DFT-LDA predicts that a nanosheet of I4MgV (space group P2/m, No. 10) (1L nanosheet) has a magnetic moment of 0.50 μB/atom.

DD-r²SCANH gives iodine at the selenium position in GeSe2 (germanium diselenide) (space group I-42d, No. 122) (site fraction 1/32) a calculated widest gap near the Fermi level of 1.349 eV, a calculated gap between filled and empty levels of 1.140 eV, a net spin moment of the cell of 1 μB and a largest spin moment on one atom of 0.127 μB. In the lab, undoped GeSe2 (amorphous, glass) shows an optical gap of 2.24 eV (approximate).